DFT results

[HSE06 ΔSCF on r²SCAN geometries] amorphous oxide with a metal composition of In:Ga:Zn = 10:1:1, In atom (neighbours O at 2.03, 2.10, 2.19 and 2.31 Å; H at 1.85 Å; nearest metal Ga at 3.16 Å; 1.85 Å from the defect) at an O vacancy holding one H (charge +1; as H on metal; the missing O was bonded to 4 In; nearest metals In at 2.0 Å, In at 2.3 Å, In at 2.6 Å, In at 2.7 Å and Ga at 3.4 Å) (remark: not checked against measurements; a learned potential made the glass; without the cell's charged background, about 0.2 eV higher per unit of positive charge): In 3d chemical shift in binding energy, referenced to the average of all In sites in the defect-free film = 0.22 eV
[rev-vdW-DF2] clean alpha-Al₂O₃ (0001), ordered monolayer of the thiol C12H10S (R-SH → RS* + H*, R = biphenyl-4-yl, H* on a surface anion), 5.11 molecules per nm², 2 per cell (remark: not checked against measurements): average reaction energy per adsorbate (uncoated surface and gas as reference, negative = favourable) = -1.86 eV, monolayer formation energy per unit area from the uncoated surface and the gas (negative if favourable) = -9.5 eV/nm²
[LAK on r²SCAN geometries] amorphous In-Ga-Zn oxide (In:Ga:Zn = 1:1:2), O atom (bonded to 1 In and 3 Zn at 1.92 to 2.34 Å), defect-free, quenched sample 5 (remark: such values missed their lab check; a learned potential made the glass): ¹⁷O quadrupolar coupling constant C_Q = 3.10 MHz
[PBEsol with a finer k-mesh on r²SCAN+rVV10 geometries] a shorted capacitor of wurtzite Al0.86Sc0.14N (0001) between Cu(111) electrodes, 8 cation planes thick, ordered alloy with zigzag chains of the rarer cation, fcc Cu strained to fit the film, abrupt single-domain model (remark: the same calculation in HSE06 missed its lab check): electron barrier height for polarization directed away from the interface = 1.76 eV, electron Schottky barrier height with polarization pointing toward the interface = 1.67 eV, hole Schottky barrier height with polarization pointing away from the interface = 1.58 eV, p-type Schottky barrier with polarisation pointing towards the interface = 1.68 eV
[r²SCAN] near-interface O vacancy in SiO₂/Si(001), 3.9 Å into the amorphous SiO2 from interface 2, at a site bonded to 2 Si (remark: one site in one model; shallow levels aren't counted): equilibrium charge state for any Fermi level position in the Si gap = 0.00 e
[HSE06 on r²SCAN geometries] low-density amorphous InGaZnO₄ (5.53 g/cm³), O atom (bonded to 2 In and 1 Ga; 2.65 Å from the defect) at an O vacancy (charge +2; the missing O was bonded to 2 In and 1 Ga; nearest metals In at 2.4 Å, In at 2.5 Å, Ga at 2.9 Å, Ga at 3.0 Å and Zn at 3.1 Å) (remark: such values missed their lab check; a learned potential made the glass): ¹⁷O quadrupolar coupling constant C_Q = 5.21 MHz
[transition-state theory on rev-vdW-DF2//r²SCAN+rVV10 (no better than guessing on published processes)] bare TiN(100) versus amorphous SiO2 with 4.1 OH per nm², initial uptake of MoOCl4 after the inhibitor bis(dimethylamino)dimethylsilane (100 Pa; a full layer wherever it stays), precursor at 10 Pa (remark: this method missed its lab check on sticking probabilities; first steps on ideal surfaces, not a film's selectivity; one patch of a glass that a learned potential made; the slab has a lower form; this approach missed its lab check on selectivity): log₁₀ of the uptake-rate ratio of TiN(100) to SiO₂ at 250 °C = 10.2
[ωB97M-V//ωB97X-D3(BJ)] the gas-phase ion-pair formation e⁻ + CF2ClI → CFClI⁺ + F⁻ + e⁻ (remark: not checked against measurements): 0 K thermochemical threshold energy = 9.36 eV